Computed values

* 3C-SiC [F-43m], H on C's site, charge +1, H relaxed off the site, like an interstitial beside a vacancy, no free-carrier scattering, 1e20 defects/cm³, 300 K, relaxation-time approximation: r²SCAN + T-matrix and Boltzmann transport (remark: this method missed its lab check on dopants that give free carriers; the defect's scattering is probably a little low; may not be converged in the phonon mesh) upper cutoff frequency for 50% of the cumulative phonon thermal conductivity 1.9 THz, phonon MFP at 50% thermal conductivity accumulation 2800 nm